Simulation summary

L12 Pt3Sn (Pm-3m), +1% biaxial strain in the (111) plane, other dimensions held; HISS+SOC; lowest optical phonon frequency at Γ (imaginary shown as negative) 91.84 cm^-1
BaSrTiNbO6 (F-43m); DFT (r2SCAN); density ρ 5.934 g/cm3; mean nearest-neighbor separation 2.167 angstrom; unit-cell edge length a 8.025 angstrom; ⟨d⟩ from the Ti site to its 6 NNs 1.997 angstrom
CsNaOsO4 (I-4); hybrid DFT (HSE06); lowest optical phonon frequency at Γ (imaginary shown as negative) 66.28 cm^-1
K2ZnPbO4 (P2/m), on the lattice of K2CdPbO4; DFT-PBEsol; lowest optical phonon frequency at Γ (imaginary shown as negative) 49.71 cm^-1
Mg2Hg3STe4 (R3m); DFT (r2SCAN); V/N 32.8 Å³/atom
Hf2TiN (Cmmm); DFT-PBEsol; heat of formation -0.89 eV/atom
NaSbO2 (C2/c); MACE-MPA-0+D3(BJ) (machine-learned potential) (remark: doubtful: it relaxed to a cell whose proportions differ from the given one's by over 8%); heat of formation -1.73 eV/atom
Al2SSe2 (Cc); DFT-PBEsol (remark: without LO-TO splitting); highest Γ-point phonon frequency 482 cm^-1
K2NiF4-type Sr2VO4, biaxial ε∥ = +1%, (001) plane; DFT (LDA); magnetic moment per atom 0.11 μB/atom
Pd3Te2 (R32); optB88-vdW; density of states within about 0.4 eV of the Fermi energy 0.395 states/eV per atom
Ag2CS3 (P2_1/m); HSE06+D3(BJ); calculated smallest direct gap 1.157 eV
CuHf2As3 (P-4m2), fixed CuHf2Sb3 cell; hybrid DFT (HSE06); lowest optical phonon frequency at Γ (imaginary shown as negative) 39.30 cm^-1
Cd3SnS2Te2 (P3m1), external pressure of 6 GPa; DFT-PBEsol; lowest optical phonon frequency at Γ (imaginary shown as negative) -36.01 cm^-1
HfTiSn2C4 (P3m1); hybrid DFT (HSE06); heat of formation 0.27 eV/atom
Ni5In (Cmmm); DFT (r2SCAN) (remark: without LO-TO splitting); highest Γ-point phonon frequency 260 cm^-1
Fe6ZnGe (P4/mmm); r2SCAN+rVV10; heat of formation -0.05 eV/atom
Sc6Ga2N (Fm-3m), (001) biaxial strain, ε∥ = +1%, ε⊥ = 0; DFT-PBEsol; basal-plane ρe-ph at 300 K 54.16 μΩ-cm; phonon-limited resistivity along the c axis at 300 K 54.30 μΩ-cm; electron-phonon coupling constant λ 0.292; electron mean free path λ (300 K) 4.497 nm
Ta5NbC2N4 (Amm2); DFT-PBEsol; density of states within about 0.4 eV of the Fermi energy 0.247 states/eV per atom; isotropic shear modulus μ (Hill approximation) 176.4 GPa; isotropic Young's modulus in the Voigt–Reuss–Hill (VRH) scheme 444.8 GPa; Poisson's ratio νH in the Hill approximation 0.261; polycrystalline P-wave velocity 6.469 km/s; isotropic aggregate VS 3.682 km/s
LaYAuPd (F-43m); SCAN; density of states within about 0.2 eV of the Fermi energy 0.660 states/eV per atom; mean carrier speed at the Fermi energy 5.447 10⁵ m/s
NiB (C2/m); PET-OMat-S (machine-learned potential); Γ-point frequency of the computational cell's topmost phonon branch 730.8 cm^-1
CaRu2GeAs (I4mm); hybrid DFT (HSE06); V/N 17.8 Å³/atom
Li2BiSbTe4 (P2/m); DFT (r2SCAN); density ρ 6.056 g/cm3; mean nearest-neighbor separation 3.055 angstrom; unit-cell edge length a 7.540 angstrom; lattice constant b 4.364 angstrom; lattice parameter c 7.557 angstrom; conventional-cell β 109.5 °
VPt2Ni2 (C2/m); DFT (r2SCAN); lowest optical phonon frequency at Γ (imaginary shown as negative) 129.0 cm^-1
tetragonal SiS2, under uniaxial strain of -4.5% in the [001] direction, other dimensions fixed; hybrid DFT (HSE06); calculated smallest direct gap 4.079 eV